formula & method & electric dipole moment [D] & highest occupied molecular orbital eigenvalue, ε_HOMO [eV] & theoretical frontier orbital energy gap [eV] & zero-point energy (ZPE) [kJ/mol] & standard molar entropy S°_m(298 K) [J/(mol K)] & ω of the strongest IR band (harmonic) [1/cm] \\
\hline
gaseous Zr(GeH3)(NMe2)3 & PBE0-D3(BJ) & 4.47 & -6.18 & 5.71 & 699.8 & 591 & 2041 \\